First-principles data

At the PBEsol level, Mg2SSe (P3m1) (+1% uniaxial strain along [0001]) shows a static k value of 7.1. According to PBE, AlNO4 (I-4) has a static k value of 5.2.